{"compound": "Ge_In with added H near the a-HfO2/a-In2O3 interface", "system": "at a depth of 3.1 Å in amorphous In2O3 from interface 1", "method": "HISS", "remark": "one site in one model; shallow levels aren't counted", "stable defect charge at EF − EV = 0, with EV that of a-In2O3 [e]": 4, "equilibrium charge state at EF = EC in a-In2O3 [e]": 2}